Computed values

silicon diselenide (Pna2₁) was studied in r2SCAN, where its incompressibility equals 24 GPa. Within r²SCAN+U, Ag11V12O36 (C2) is found to have an incompressibility of 36 GPa.